First-principles data

ordered Ga1.75Al0.25O3 (P-1, triclinic), Mg dopant on a Ga site (MgGa), Wyckoff position 2i (0.28, 0.04, 0.04)
functional: r2SCAN with HSE06 band edges
remark: further charges may be stable
emission FWHM at room temperature for electron capture in charge state 0: 0.68 eV